Zinc at an interstitial site (Zn_i) in diamond (carbon) (neutral charge state, defect density 1×10²⁰ cm⁻³) was studied in HSE06 (partly with r²SCAN force constants) + T-matrix and Boltzmann transport (remark: the same calculation in r2SCAN missed its lab check; from a small supercell, whose images affect the defect strongly), where its reduction of the lattice thermal conductivity at 300 K equals 82 % and its added thermal resistivity at 300 K equals 1.8 m K/kW.
B on Mg's site in MgO in Fm-3m (charge -1, B relaxed off the site, no free-carrier scattering, 1e20 defects/cm³) was studied in r²SCAN + T-matrix and Boltzmann transport (remark: this method missed its lab check on dopants that give free carriers; the defect's scattering is probably a little low), where its reduction of the lattice thermal conductivity at 300 K equals 33 % and its added thermal resistivity at 300 K equals 9.0 m K/kW.
Within r²SCAN + T-matrix and Boltzmann transport, Co on Ga's site in zinc-blende GaAs in F-43m (charge -1, 3 unpaired electrons, no free-carrier scattering, 1e20 defects/cm³) (remark: this method missed its lab check on dopants that give free carriers; the defect's scattering is probably a little low; leaves out scattering by the defect's spin or reorientation; the change in the bonds probably reaches beyond the atoms calculated) is found to have a reduction of the lattice thermal conductivity at 300 K of 11 % and an added thermal resistivity at 300 K of 2.9 m K/kW.
Within r²SCAN + T-matrix and Boltzmann transport, selenium substituting for nitrogen (Se_N) in alpha-gallium nitride (charge state +1, free-carrier scattering neglected, defect concentration 1 × 10²⁰ cm⁻³, directionally averaged) (remark: this method missed its lab check on dopants that give free carriers; the defect's scattering is probably a little low) is found to have a reduction of the lattice thermal conductivity at 300 K of 49 % and an added thermal resistivity at 300 K of 4.0 m K/kW.
Sodium substituting for silicon (Na_Si) in beta-silicon nitride (charge state -3, free-carrier scattering neglected, defect concentration 1 × 10²⁰ cm⁻³, directionally averaged) was studied in PBEsol (partly with r²SCAN force constants) + T-matrix and Boltzmann transport (remark: the same calculation in r2SCAN missed its lab check on dopants that give free carriers; the defect's scattering is probably a little low; this method makes the pure crystal's conductivity far too high; a defect's relative effect may be much too large), where its reduction of the lattice thermal conductivity at 300 K equals 69 %.
Lithium at an interstitial site (Li_i) in wurtzite aluminum nitride (charge state +1, free-carrier scattering neglected, defect concentration 1 × 10²⁰ cm⁻³, directionally averaged) was studied in HSE06 (partly with r²SCAN force constants) + T-matrix and Boltzmann transport (remark: the same calculation in r2SCAN missed its lab check on dopants that give free carriers; the defect's scattering is probably a little low), where its reduction of the lattice thermal conductivity at 300 K equals 29 % and its added thermal resistivity at 300 K equals 1.2 m K/kW.
Within r²SCAN + T-matrix and Boltzmann transport, carbon at an interstitial site (C_i) in zinc blende boron phosphide (q = +1, 1 unpaired spin, defect density 1e20 cm⁻³, without phonon-carrier scattering) (remark: this method missed its lab check on dopants that give free carriers; leaves out scattering by the defect's spin or reorientation) is found to have a reduction of the lattice thermal conductivity at 300 K of 59 % and an added thermal resistivity at 300 K of 3.0 m K/kW.
Within HSE06 (partly with r²SCAN force constants) + T-matrix and Boltzmann transport, barium substituting for aluminum (Ba_Al) in alpha-alumina (1E20 defects/cm3 of charge -1, Ba relaxes away from the ideal site, no phonon scattering by carriers, direction-averaged) (remark: the same calculation in r2SCAN missed its lab check on dopants that give free carriers; the defect's scattering is probably a little low) is found to have a reduction of the lattice thermal conductivity at 300 K of 34 % and an added thermal resistivity at 300 K of 14 m K/kW.
Gold at an interstitial site (Au_i) in diamond cubic silicon in Fd-3m, cubic (charge +1, defect conc. 1E20 cm-3, w/o free-carrier scattering) was studied in r²SCAN + T-matrix and Boltzmann transport (remark: this method missed its lab check on dopants that give free carriers; rough, as an atom is too loosely held to be harmonic), where its reduction of the lattice thermal conductivity at 300 K equals 73 % and its added thermal resistivity at 300 K equals 16 m K/kW.
Within r²SCAN + T-matrix and Boltzmann transport, Ca on Hf's site in monoclinic HfO2 in P21/c (charge -2, no free-carrier scattering, 1e20 defects/cm³, averaged over directions) (remark: this method missed its lab check on dopants that give free carriers; the defect's scattering is probably a little low; the host's anharmonic force constants fit less well than usual) is found to have a reduction of the lattice thermal conductivity at 300 K of 12 % and an added thermal resistivity at 300 K of 10 m K/kW.
Phosphorus substituting for zinc (P_Zn) in indium gallium zinc oxide (ZnInGaO4) in R3m, rhombohedral (orientationally averaged, ordered configuration, 1×10²⁰ cm⁻³ defects in the +3 charge state, without scattering by free carriers) was studied in HSE06 (partly with r²SCAN force constants) + T-matrix and Boltzmann transport (remark: the same calculation in r2SCAN missed its lab check on dopants that give free carriers; the defect's scattering is probably a little low; the real, disordered material conducts heat much less well; probably a little high, from the phonon mesh), where its reduction of the lattice thermal conductivity at 300 K equals 34 % and its added thermal resistivity at 300 K equals 20 m K/kW.
O on C's site in 4H-SiC in P63mc (4H polytype, hexagonal (h) C site, charge +2, no free-carrier scattering, 1e20 defects/cm³, averaged over directions) was studied in r²SCAN + T-matrix and Boltzmann transport (remark: this method missed its lab check on dopants that give free carriers; the defect's scattering is probably a little low), where its reduction of the lattice thermal conductivity at 300 K equals 44 % and its added thermal resistivity at 300 K equals 1.8 m K/kW.
Tungsten substituting for gallium (W_Ga) in beta-gallium oxide (octahedral Ga site, +3 charge state, free-carrier scattering neglected, defect concentration 1×10²⁰ cm⁻³, directionally averaged) was studied in PBEsol (partly with r²SCAN force constants) + T-matrix and Boltzmann transport (remark: the same calculation in r2SCAN missed its lab check on dopants that give free carriers; the defect's scattering is probably a little low; the change in the bonds probably reaches beyond the atoms calculated; probably a little high, from the phonon mesh), where its reduction of the lattice thermal conductivity at 300 K equals 41 % and its added thermal resistivity at 300 K equals 41 m K/kW.
Within HSE06 (partly with r²SCAN force constants) + T-matrix and Boltzmann transport, molybdenum substituting for indium (Mo_In) in bixbyite indium oxide (C2 site of the In sublattice, net charge +3, 1x10^20 defects per cm^3, ignoring scattering by free electrons and holes) (remark: the same calculation in r2SCAN missed its lab check on dopants that give free carriers; the defect's scattering is probably a little low) is found to have a reduction of the lattice thermal conductivity at 300 K of 20 % and an added thermal resistivity at 300 K of 19 m K/kW.
Tantalum substituting for boron (Ta_B) in cubic boron nitride (charge +2, defect conc. 1E20 cm-3, w/o free-carrier scattering) was studied in r²SCAN + T-matrix and Boltzmann transport (remark: this method missed its lab check on dopants that give free carriers; the defect's scattering is probably a little low), where its reduction of the lattice thermal conductivity at 300 K equals 71 % and its added thermal resistivity at 300 K equals 2.9 m K/kW.
Rhenium substituting for germanium (Re_Ge) in zinc blende Ge0.5Si0.5 (ordered host, 1×10²⁰ defects per cm³ in charge state -1, excluding free-carrier scattering) was studied in PBEsol (partly with r²SCAN force constants) + T-matrix and Boltzmann transport (remark: the same calculation in r2SCAN missed its lab check on dopants that give free carriers; the real, disordered material conducts heat much less well), where its reduction of the lattice thermal conductivity at 300 K equals 60 % and its added thermal resistivity at 300 K equals 14 m K/kW.